Calculated properties

| crystal | case | method | remark | change in adsorption energy from the clean surface (positive if weaker) [eV] |
|---|---|---|---|---|
| Ru(dmbd)(CO)3 adsorbed on Ru(0001) precovered with 10.1 H per nm² | 1.59 nm² cell, dmbd: 2,3-dimethylbutadiene | RPBE//rev-vdW-DF2 | the same calculation in rev-vdW-DF2 missed its lab check on clean surfaces; a ligand is bound by another atom than usual; an adsorbed state may be short-lived; the search may have missed a lower arrangement of the layer | 0.65 |
| HCOOH adsorbed on Rh(211) precovered with 1.7 hfac per nm² | 1.78 nm² cell, hfac: hexafluoroacetylacetonate | optB88-vdW//rev-vdW-DF2 | the same calculation in rev-vdW-DF2 missed its lab check on clean surfaces; the search may have missed a lower arrangement of the layer; the clean surface's cell may differ in width | -0.21 |
| atomic H adsorbed on Mo(110) precovered with 2.3 (Cp) per nm² | 1.75 nm² cell | r2SCAN+rVV10//rev-vdW-DF2 | the same calculation in rev-vdW-DF2 missed its lab check on clean surfaces; the clean surface's cell may differ in width | -0.03 |
| HCl adsorbed on the (100) face of CoSi terminated by both cobalt and silicon and already bearing 16.2 silicon adatoms per square nanometer | 1.17 nm² cell | optB88-vdW//rev-vdW-DF2 | the same calculation in rev-vdW-DF2 missed its lab check on clean surfaces; the surface itself rearranges; the layer rearranges into a lower form than its reference; the layer is metastable; it binds differently on the clean surface | -0.40 |
| Ir(MeCp)(chd) adsorbed on Ir(111) precovered with 1.2 (MeCp) per nm² | 1.61 nm² cell, chd: 1,3-cyclohexadiene | RPBE//rev-vdW-DF2 | the same calculation in rev-vdW-DF2 missed its lab check on clean surfaces; it binds differently on the clean surface | -0.12 |
| Mo((CH3)3CN)2(N(CH3)2)2 adsorbed on Si-terminated tetragonal MoSi2(112) precovered with 15.7 Si per nm² | 1.65 nm² cell | rev-vdW-DF2 | this method missed its lab check on clean surfaces; the surface itself rearranges; the layer rearranges into a lower form than its reference; the search may have missed a lower arrangement of the layer; the layer is metastable; it binds differently on the clean surface | 0.31 |
| atomic Cl adsorbed on Ni/Si-terminated NiSi(111) precovered with 1.9 acac per nm² | 1.54 nm² cell, acac: acetylacetonate | rev-vdW-DF2 | this method missed its lab check on clean surfaces; the clean surface's cell may differ in width | 0.01 |